Simulation summary

[r2SCAN+D3(BJ)] SrBiS₂F [P4/nmm, #129], 2D slab, 1-layer: electron affinity = 4.15 eV